Within HSE06, Li3YN2 [Ia-3] is found to have a heat of formation of -0.8 eV/atom.

Within r²SCAN, Mg3Ti2H [P63/mmc] (no spin) is found to have a heat of formation of 0.0 eV/atom.

Within r²SCAN, RbCuZrS3 [Cmcm] is found to have a net magnetization of 0.0 μ_B/atom.

Cs2Nb7O18 [P-3m1] was studied in r²SCAN, where its average volume per atom equals 15 Å³/atom.